GaN7Sc5Y in Cm, no. 8 (+2.4% (001) biaxial strain) was studied in PET-OMAD-S+D3(BJ) (machine-learned potential), where its atomic volume equals 11 A^3/atom.
Within revPBE+D3(BJ), Ag2Ba2CSe in P-6m2, no. 187 is found to have an atomic volume of 25 A^3/atom.
Within DFT (PBEsol), Cl6CsGeNa in F-43m, no. 216 is found to have an atomic volume of 30 A^3/atom.
O8Si2SnTi in P3, no. 143 (ordered P3 structure with 100% unlike-atom pairs) was studied in DFT (PBE), where its atomic volume equals 21 A^3/atom.